Calculated properties

According to PBE, the (110) MgV<sub>2</sub>O<sub>6</sub> surface (C2/m) (13.0 Å thick layer) (remark: doubtful: it includes the strain energy of another functional's geometry) has a surface formation energy of 0.48 J/m². At the PBE level, the (001) B20 RuGe surface (7.2 Å thick layer) (remark: doubtful: it includes the strain energy of another functional's geometry) shows a surface formation energy of 1.58 J/m².